Simulation summary

| Formula | Method | Remark | Result | observed |
|---|---|---|---|---|
| Zr5Te6(11-20)/SiO2(110) [I-42d] interface | r2SCAN+rVV10 | this method failed a lab check: work of separation | work per unit area to separate the interface into two free surfaces 0.83 J m⁻² | - |
| BaTe(100)/trigonal GeO2(10-11) interface | r2SCAN+rVV10 | - | work per unit area to separate the interface into two free surfaces 0.58 J m⁻²; dipole-induced potential shift at the interface -1.54 eV | - |
| Ba2Nb5O9(001)/Cu3NbSe4(100) interface | r2SCAN+rVV10 | this method failed a lab check: work of separation | work per unit area to separate the interface into two free surfaces 0.97 J m⁻² | - |
| Cu3NbSe4(100)/SrTiO3(100) interface | r2SCAN+rVV10 | - | work per unit area to separate the interface into two free surfaces 0.73 J m⁻²; dipole-induced potential shift at the interface 0.30 eV | - |
| ZrSi2(010)/Zr3GeO8(001) interface | r2SCAN+rVV10 | this method failed a lab check: work of separation | work per unit area to separate the interface into two free surfaces 2.02 J m⁻² | - |
| Pmc21 AlGaN2(010) [wurtzite (10-10)] on C2/c ZnSiO3(100) | r2SCAN+rVV10 | - | work per unit area to separate the interface into two free surfaces 1.97 J m⁻²; dipole-induced potential shift at the interface 0.71 eV | - |
| Ag3Sn(100)/YB12(111) interface | r2SCAN+rVV10 | - | work per unit area to separate the interface into two free surfaces 1.63 J m⁻²; CPD -0.68 eV | - |
| P-3m1 Ag2F(01-11) on P63/mmc CuS(0001) | r2SCAN+rVV10 | - | work per unit area to separate the interface into two free surfaces 1.20 J m⁻²; closest atomic contact across the interface 2.25 Å; CPD -0.92 eV | - |
| interface between Cu(111) and ζ-Fe2N-type Mo2C(101) | r2SCAN+rVV10 | - | reversible work per unit area to separate the interface into two free surfaces 3.12 J m⁻²; metal–substrate work of adhesion Wa (not exceeding 2σ_metal) 3.12 J m⁻²; equilibrium wetting angle θeq 46 deg | Cu on Mo2C: work of adhesion = 2.5 J/m² (1373 K, liquid metal, nonreactive, contact angle) |
| TbTe(100)/Ag2O(100) interface | r2SCAN+rVV10 | this method failed a lab check: work of separation | work per unit area to separate the interface into two free surfaces 3.26 J m⁻² | - |
| CsH(100)/BaAu2O4(112) interface | r2SCAN+rVV10 | - | work per unit area to separate the interface into two free surfaces 1.03 J m⁻² | - |
| interface between Ga(010) and lithium niobate-type LiTaO3(11−20) | r2SCAN+rVV10 | this method failed a lab check: a work of adhesion's change between two substrates | reversible work per unit area to separate the interface into two free surfaces 0.70 J m⁻²; metal–substrate work of adhesion Wa (not exceeding 2σ_metal) 0.70 J m⁻² | - |
| As(0001)/trigonal SiO2(01-11) interface | r2SCAN+rVV10 | this method failed a lab check: work of separation | work per unit area to separate the interface into two free surfaces 0.23 J m⁻² | - |
| TaAs(001)/CaO2(001) interface | r2SCAN+rVV10 | this method failed a lab check: work of separation | work per unit area to separate the interface into two free surfaces 5.39 J m⁻² | - |
| interface between Pt(111) and lithium niobate-type LiTaO3(11−20) | r2SCAN+rVV10 | this method failed a lab check: a work of adhesion's change between two substrates | reversible work per unit area to separate the interface into two free surfaces 1.23 J m⁻²; metal–substrate work of adhesion Wa (not exceeding 2σ_metal) 1.23 J m⁻²; equilibrium wetting angle θeq 115 deg | - |
| CaPdF6(01-12)/trigonal GeO2(10-10) interface | r2SCAN+rVV10 | - | work per unit area to separate the interface into two free surfaces 0.30 J m⁻²; closest atomic contact across the interface 1.88 Å; dipole-induced potential shift at the interface 0.08 eV | - |
| Pt2Ge3(100)/Be(0001) interface | r2SCAN+rVV10 | the work of separation and contact potential missed their lab checks | work per unit area to separate the interface into two free surfaces 2.47 J m⁻²; CPD -0.84 eV | - |
| Te(10-10)/SiO2(100) [I-42d] interface | r2SCAN+rVV10 | - | work per unit area to separate the interface into two free surfaces 0.15 J m⁻²; closest atomic contact across the interface 3.18 Å; dipole-induced potential shift at the interface 0.02 eV | - |
| P-43m Cu3TaTe4(110) on F-43m InAs(110) | r2SCAN+rVV10 | - | work per unit area to separate the interface into two free surfaces 0.52 J m⁻²; dipole-induced potential shift at the interface 0.80 eV | - |
| NbAs(001)/Si2CN4(100) interface | r2SCAN+rVV10 | this method failed a lab check: work of separation | work per unit area to separate the interface into two free surfaces 1.08 J m⁻² | - |
| NbAs(001)/BaSe3(001) interface | r2SCAN+rVV10 | this method failed a lab check: work of separation | work per unit area to separate the interface into two free surfaces 1.15 J m⁻² | - |
| CaO2(001)/Cu3VS4(100) interface | r2SCAN+rVV10 | - | work per unit area to separate the interface into two free surfaces 0.48 J m⁻²; dipole-induced potential shift at the interface -0.72 eV | - |
| Fe(110)/TaN(10-10) [P-62m] interface | r2SCAN+rVV10 | - | work per unit area to separate the interface into two free surfaces 3.94 J m⁻²; closest atomic contact across the interface 2.03 Å; CPD 0.45 eV | - |
| TiAlN2(001) [rock salt (100)]/Y3Al5O12(110) interface | r2SCAN+rVV10 | this method failed a lab check: work of separation | work per unit area to separate the interface into two free surfaces 1.84 J m⁻² | - |
| Fe(110)/BiFeO3(11-20) interface | r2SCAN+rVV10 | this method failed a lab check: work of separation | work per unit area to separate the interface into two free surfaces 2.48 J m⁻² | - |
| NiAl(110) on C(0001) (graphite structure) | r2SCAN+rVV10 | this method failed its lab check | reversible work per unit area to separate the interface into two free surfaces 0.37 J m⁻²; metal–substrate work of adhesion Wa (not exceeding 2σ_metal) 0.37 J m⁻² | - |
| Bi2Ru2O7(100)/MgTe2(100) interface | r2SCAN+rVV10 | this method failed a lab check: work of separation | work per unit area to separate the interface into two free surfaces 0.46 J m⁻² | - |
| Pnma LaScO3(100) on I4mm Pb2ZrTiO6(100) [perovskite (110)] | r2SCAN+rVV10 | - | work per unit area to separate the interface into two free surfaces 2.58 J m⁻²; dipole-induced potential shift at the interface 0.70 eV | - |
| CuInS2(101)/SiO2(110) [I-42d] interface | r2SCAN+rVV10 | - | work per unit area to separate the interface into two free surfaces 0.27 J m⁻²; dipole-induced potential shift at the interface -0.30 eV | - |
| NbSe3(001)/NiS(11-20) interface | r2SCAN+rVV10 | - | work per unit area to separate the interface into two free surfaces 0.43 J m⁻²; closest atomic contact across the interface 2.48 Å; CPD -0.17 eV | - |
| interface between Cu(111) and TiO2(110) (rutile type) | r2SCAN+rVV10 | this method failed a lab check: a work of adhesion's change between two substrates | reversible work per unit area to separate the interface into two free surfaces 0.86 J m⁻²; metal–substrate work of adhesion Wa (not exceeding 2σ_metal) 0.86 J m⁻²; equilibrium wetting angle θeq 122 deg | - |
| SiO2(101) [I-42d]/AlTaO4(010) interface | r2SCAN+rVV10 | - | work per unit area to separate the interface into two free surfaces 1.30 J m⁻²; dipole-induced potential shift at the interface 1.12 eV | - |